DFT results

Si(100)-(2×1), with one H on each dimer atom, etch step (*Si)SiBr3 + Br(g) → *Si• + SiBr4(g) (Br• breaking the last Si-Si back bond; once the site has reacted with 2 HBr), 1.18 nm² cell by rev-vdW-DF2//r2SCAN+rVV10 (remark: not checked against measurements; without the halogen atom's spin-orbit coupling) → binding energy of the reactant on the surface before reaction (negative if bound) -0.56 eV, energy of reaction between the separated reactants and the separated products -1.53 eV
Ge(110), with one H on each top Ge atom, etch step (*Ge)(*GeH)2Ge(OH) + HF(g) → (*Ge)(*GeH)GeF(OH) + *GeH2 (HF breaking the Ge-Ge chain bond), 1.36 nm² cell by HSE06-D3(BJ)//r2SCAN+rVV10 with a ωB97M-V cluster correction (remark: not checked against measurements) → initial-state adsorption energy Ead (negative for binding) -0.51 eV, ΔE_rxn from isolated reactants to product 0.45 eV
(101) face of α-cristobalite (SiO2) bearing 4.9 single silanols (≡Si–OH) per square nanometre, reaction O-Ti(C5H5)(NMe2)2* + H2O → O-Ti(C5H5)(NMe2)(OH)* + HNMe2 (co-reactant's ligand exchange; following O-H* + TiCp(NMe2)3 → O-Ti(C5H5)(NMe2)2* + HNMe2; the grafted Ti is bonded to one O of the surface), in-plane supercell area of 1.63 nm² by HSE06-D3(BJ)//r2SCAN+rVV10 (remark: not checked against measurements) → reactant Ead (negative for exothermic adsorption) -0.77 eV, net energy change from isolated reactants to isolated products -0.57 eV, net energy change for adsorption plus surface reaction, starting from separated reactants and excluding product desorption -0.42 eV, energy change on desorption of the product molecule (adsorbed → gas) -0.14 eV